Computed values

Compound, Case, Functional, Remark, Result
glassy InGaZnO4, "In atom (bonded to 6 O; 3.87 Å from the defect) at interstitial H (charge -1; as a hydroxyl; nearest metals Zn at 2.3 Å, Ga at 2.3 Å, In at 2.6 Å, Ga at 2.7 Å and Ga at 3.2 Å)", r2SCAN meta-GGA, "not checked against measurements; a learned potential made the glass; it may ionize in a larger cell; metals trap two of the electrons, and in HSE06 such forms are almost never as stable as charge +1; includes a lasting rearrangement of the glass; without the cell's charged background, about 0.2 eV higher per unit of positive charge; with the core hole its sign may differ", initial-state In 1s binding-energy shift (relative to its element's mean in the defect-free film) -0.32 eV; initial-state In 1s binding-energy shift (relative to the same atom without the defect) -0.01 eV
amorphous SiO2 surface with a coverage of 4.1 OH/nm², "etch step (*O)SiF3 + HBr(g) → *OH + SiBrF3(g) (HBr breaking the last Si-O back bond; once the site has reacted with 2 HF), reaction site: Si, initial bonds to F: 1.56, 1.57 and 1.57 Å, to O: 1.60 Å, bond broken: 1.60 Å, cell area: 1.45 nm²", r2SCAN+rVV10, "not checked against measurements; a better way to the gas may need less; one patch of a glass that a learned potential made; one site of one small amorphous model; the surface is metastable, as it has a lower form", desorption energy of the gaseous product 0.43 eV
hydroxylated m-HfO2(-111) with terminal and bridging OH coverages of 2.3 and 2.3 nm⁻², "surface Hf atom (bonded to 6 O, and to O of the adsorbate; 1.8 Å below the adsorbate-free surface's top heavy atom) beside the adsorbed product of the step (O)2Hf(C5H5)(NMe2)* + H2O → (O)2Hf(C5H5)(OH)* + HNMe2 (earlier: HfCp(NMe2)3 binds at O-H and loses NMe2 as HNMe2, then the grafted group loses NMe2 as HNMe2 to another O-H), coverage = 0.76/nm2", PBEsol ΔSCF on r2SCAN+rVV10 geometries, "its lab check passed, but had no case like this; its calibration, in a metal, may not carry over; the product may have lower forms; less sure for a transition metal in a compound", "core-level Hf 4f7/2 binding energy (from the vacuum level of the adsorbate-free surface, calibrated to one measured line) 21.05 eV"
"loss of one H atom from adsorbed CCHCCHO to the Ru(10-15) surface, leaving CCHCCO* and H*", -, rev-vdW-DF2, -, C-H distance in the transition state (breaking bond) 1.47 Å; magnitude of the transition state's imaginary frequency (rigid slab) 695 cm-1; net Bader charge on the adsorbate in the transition state -1.31 e; zero-point correction to the forward barrier -0.15 eV
otherwise H-covered Si(001)-2×1, "band of the rock of SiH2 bonded to Ge and Si (mixed with the rock of SiH3 bonded to Si; motion of the slab's own bonds; one mode per cell) at the reacting site after the step Si2H6(g) → Si2H5* + H* (at the two atoms of one dimer (bare Si and bare Ge)), 2.4 nm² cell", DFT (PBEsol), "not checked against measurements; the product may have lower forms; less sure, as it couples to atoms that were held; rough, from few k-points", "infrared intensity (per cell, summed over both in-plane directions) 3.6 km/mol"